First-principles data

Crystal; Space group; Case; Theory; Calculated bandgap [eV]
Zr27O49; P3m1; +0.8% biaxial strain in the (11-20) plane; HSE06; 0.39
Cu2CdGeS2Te2; Ama2; -; PBEsol; 0.00
HoY2O4I; P4/mmm; -; HSE06; 2.63
CrCo8; I4/mmm; -; HLE17; 0.00